Calculated properties

Q: What does DFT (r2SCAN) give for behierite (tantalum borate)?
A: The main component Vzz of the EFG tensor at Ta is -4.16 ×10²¹ V/m², the Ta-site field-gradient asymmetry parameter is 0.00, the unsigned quadrupole coupling constant (QCC) of Ta is 319 MHz, the highest nuclear quadrupole resonance frequency of tantalum is 68.4 MHz, the main component Vzz of the EFG tensor at B is -0.053 ×10²¹ V/m² and the B-site field-gradient asymmetry parameter is 0.00.

Task: estimate the DFT (r2SCAN) result for CuYSi (I4_1md).
Answer: main component Vzz of the EFG tensor at Y 0.55 ×10²¹ V/m², Y-site field-gradient asymmetry parameter 0.33, main component Vzz of the EFG tensor at Cu 4.81 ×10²¹ V/m², Cu-site field-gradient asymmetry parameter 0.15, unsigned quadrupole coupling constant (QCC) of Cu 25.6 MHz and highest nuclear quadrupole resonance frequency of copper 12.8 MHz

Q: What does DFT (r2SCAN) give for L12 Ir3Sc?
A: The main component Vzz of the EFG tensor at Sc is 0.00 ×10²¹ V/m².

Q: What does r²SCAN+U+rVV10 give for MnPbCsCl6 (P1)?
A: The main component Vzz of the EFG tensor at Cs is -2.39 ×10²¹ V/m², the Cs-site field-gradient asymmetry parameter is 0.63, the unsigned quadrupole coupling constant (QCC) of Cs is 0.198 MHz, the highest nuclear quadrupole resonance frequency of cesium is 0.041 MHz, the main component Vzz of the EFG tensor at Pb is 17.3 ×10²¹ V/m² and the Pb-site field-gradient asymmetry parameter is 0.50.

Task: estimate the DFT (r2SCAN) result for η-Fe3Nb3N.
Answer: main component Vzz of the EFG tensor at Nb 3.14 ×10²¹ V/m², Nb-site field-gradient asymmetry parameter 0.46, unsigned quadrupole coupling constant (QCC) of Nb 24.3 MHz, highest nuclear quadrupole resonance frequency of niobium 3.98 MHz, main component Vzz of the EFG tensor at N -0.34 ×10²¹ V/m² and N-site field-gradient asymmetry parameter 0.00

Q: What does DFT (r2SCAN) give for AmFrF6 (R-3)?
A: The main component Vzz of the EFG tensor at Fr is 12.8 ×10²¹ V/m², the Fr-site field-gradient asymmetry parameter is 0.00, the main component Vzz of the EFG tensor at F is 9.42 ×10²¹ V/m² and the F-site field-gradient asymmetry parameter is 0.11.

Q: What does r²SCAN+U+rVV10 give for Mn2Tl3RbCl9 (P-3m1)?
A: The main component Vzz of the EFG tensor at Rb is -5.99 ×10²¹ V/m², the Rb-site field-gradient asymmetry parameter is 0.00, the unsigned quadrupole coupling constant (QCC) of Rb is 19.3 MHz, the highest nuclear quadrupole resonance frequency of rubidium is 9.67 MHz, the main component Vzz of the EFG tensor at Mn is 1.32 ×10²¹ V/m² and the Mn-site field-gradient asymmetry parameter is 0.00.

Task: estimate the r²SCAN+U result for BaCu2F6 (C2/m).
Answer: main component Vzz of the EFG tensor at Ba -7.92 ×10²¹ V/m², Ba-site field-gradient asymmetry parameter 0.50, unsigned quadrupole coupling constant (QCC) of Ba 45.2 MHz, highest nuclear quadrupole resonance frequency of barium 23.5 MHz, main component Vzz of the EFG tensor at Cu -24.4 ×10²¹ V/m² and Cu-site field-gradient asymmetry parameter 0.01

Task: estimate the r²SCAN+U result for Cs2CaPu3O12 (P-1).
Answer: main component Vzz of the EFG tensor at Cs -0.45 ×10²¹ V/m², Cs-site field-gradient asymmetry parameter 0.81, unsigned quadrupole coupling constant (QCC) of Cs 0.037 MHz, highest nuclear quadrupole resonance frequency of cesium 0.007 MHz, main component Vzz of the EFG tensor at Ca -1.23 ×10²¹ V/m² and Ca-site field-gradient asymmetry parameter 0.84

Task: estimate the DFT (r2SCAN) result for Ca4Ta2O9 (P63/m).
Answer: main component Vzz of the EFG tensor at Ta 25.8 ×10²¹ V/m², Ta-site field-gradient asymmetry parameter 0.00, unsigned quadrupole coupling constant (QCC) of Ta 1976 MHz and highest nuclear quadrupole resonance frequency of tantalum 424 MHz

Task: estimate the r²SCAN+rVV10 result for La3CaSb4 (Pm-3m).
Answer: main component Vzz of the EFG tensor at Ca 0.00 ×10²¹ V/m², main component Vzz of the EFG tensor at La -0.49 ×10²¹ V/m², La-site field-gradient asymmetry parameter 0.00, unsigned quadrupole coupling constant (QCC) of La 2.43 MHz and highest nuclear quadrupole resonance frequency of lanthanum 0.522 MHz

Q: What does r²SCAN+U give for Sr3AcV2O8 (C2)?
A: The main component Vzz of the EFG tensor at Ac is -18.3 ×10²¹ V/m² and the Ac-site field-gradient asymmetry parameter is 0.23.

Task: estimate the DFT (r2SCAN) result for YbAl3(BO3)4 (R32).
Answer: main component Vzz of the EFG tensor at Al -0.39 ×10²¹ V/m², Al-site field-gradient asymmetry parameter 0.37, unsigned quadrupole coupling constant (QCC) of Al 1.37 MHz and highest nuclear quadrupole resonance frequency of aluminum 0.402 MHz

Task: estimate the DFT (r2SCAN) result for Zn3Ni2Ca3 (Pnma).
Answer: main component Vzz of the EFG tensor at Ni 1.64 ×10²¹ V/m², Ni-site field-gradient asymmetry parameter 0.98, unsigned quadrupole coupling constant (QCC) of Ni 6.44 MHz and highest nuclear quadrupole resonance frequency of nickel 3.71 MHz

Task: estimate the DFT (r2SCAN) result for NbVW6 (Cmmm).
Answer: main component Vzz of the EFG tensor at Nb -0.57 ×10²¹ V/m², Nb-site field-gradient asymmetry parameter 0.19, unsigned quadrupole coupling constant (QCC) of Nb 4.41 MHz, highest nuclear quadrupole resonance frequency of niobium 0.733 MHz, main component Vzz of the EFG tensor at V -1.00 ×10²¹ V/m² and V-site field-gradient asymmetry parameter 0.27

Task: estimate the r²SCAN+rVV10 result for ThCs3I7 (Cm).
Answer: main component Vzz of the EFG tensor at Th -4.65 ×10²¹ V/m², Th-site field-gradient asymmetry parameter 0.87, unsigned quadrupole coupling constant (QCC) of Th 350 MHz and highest nuclear quadrupole resonance frequency of thorium 94.5 MHz

Q: What does DFT (r2SCAN) give for Ta2Ag2BaO7 (I4/mmm)?
A: The main component Vzz of the EFG tensor at Ta is -3.11 ×10²¹ V/m², the Ta-site field-gradient asymmetry parameter is 0.00, the unsigned quadrupole coupling constant (QCC) of Ta is 239 MHz and the highest nuclear quadrupole resonance frequency of tantalum is 51.1 MHz.

Task: estimate the DFT (r2SCAN) result for AuNiFe2N (P4/mmm).
Answer: main component Vzz of the EFG tensor at Fe -4.48 ×10²¹ V/m², Fe-site field-gradient asymmetry parameter 0.77, main component Vzz of the EFG tensor at Ni 2.94 ×10²¹ V/m², Ni-site field-gradient asymmetry parameter 0.03, unsigned quadrupole coupling constant (QCC) of Ni 11.5 MHz and highest nuclear quadrupole resonance frequency of nickel 5.76 MHz

Task: estimate the DFT (r2SCAN) result for Zn10Ni2Sc (Cmcm).
Answer: main component Vzz of the EFG tensor at Sc 0.69 ×10²¹ V/m², Sc-site field-gradient asymmetry parameter 0.23, unsigned quadrupole coupling constant (QCC) of Sc 3.68 MHz and highest nuclear quadrupole resonance frequency of scandium 0.785 MHz

Task: estimate the DFT (r2SCAN) result for TmRhGe (Pnma).
Answer: main component Vzz of the EFG tensor at Rh 5.36 ×10²¹ V/m², Rh-site field-gradient asymmetry parameter 0.52, main component Vzz of the EFG tensor at Ge 3.77 ×10²¹ V/m², Ge-site field-gradient asymmetry parameter 0.54, unsigned quadrupole coupling constant (QCC) of Ge 17.9 MHz and highest nuclear quadrupole resonance frequency of germanium 2.90 MHz

Q: What does r²SCAN+rVV10 give for C8H6N2O (P21/c)?
A: The main component Vzz of the EFG tensor at O is -13.0 ×10²¹ V/m², the O-site field-gradient asymmetry parameter is 0.62, the unsigned quadrupole coupling constant (QCC) of O is 8.06 MHz and the highest nuclear quadrupole resonance frequency of oxygen is 2.27 MHz.

Task: estimate the DFT (r2SCAN) result for In4Ni2Sc5 (Pbam).
Answer: main component Vzz of the EFG tensor at Ni 4.38 ×10²¹ V/m², Ni-site field-gradient asymmetry parameter 0.32, unsigned quadrupole coupling constant (QCC) of Ni 17.2 MHz and highest nuclear quadrupole resonance frequency of nickel 8.74 MHz

Task: estimate the DFT (r2SCAN) result for La3NiAl4 (Pmmn).
Answer: main component Vzz of the EFG tensor at Ni 11.9 ×10²¹ V/m², Ni-site field-gradient asymmetry parameter 0.01, unsigned quadrupole coupling constant (QCC) of Ni 46.7 MHz and highest nuclear quadrupole resonance frequency of nickel 23.4 MHz

Q: What does r²SCAN+rVV10 give for SrTe2F10 (C2/c)?
A: The main component Vzz of the EFG tensor at Sr is 4.40 ×10²¹ V/m², the Sr-site field-gradient asymmetry parameter is 0.26, the unsigned quadrupole coupling constant (QCC) of Sr is 32.4 MHz, the highest nuclear quadrupole resonance frequency of strontium is 5.38 MHz, the main component Vzz of the EFG tensor at Te is -36.6 ×10²¹ V/m² and the Te-site field-gradient asymmetry parameter is 0.05.